## B occupying an interstitial site at the coincidence boundary between Al3Sc(111) and N-terminated TiN(111), Γ = 1/0.87 atoms/nm², 1:4 interface supercell, twisted by 0°, TiN lattice strained -3.4% and -3.4%
RPBE results
remark: not checked against measurements; an idealized interface, with no sites tried inside the TiN
ground-state-site segregation energy from an interstitial site in bulk Al3Sc (negative if energetically favourable): -0.04 eV